Calculated properties

Q: What does ωB97X-D3(BJ) give for gaseous RuBr2(CO)3⁺ (doublet, cation of: dibromotricarbonylruthenium)?
A: The Ru-Br distance (center to ligand) is 2.459 Å, the shortest Ru-C distance (center to ligand) is 1.851 Å, the longest Ru-C distance (center to ligand) is 1.944 Å, the Br-Ru-Br angle is 69 degrees, the smallest Br-Ru-C angle is 97 degrees and the largest Br-Ru-C angle is 166 degrees.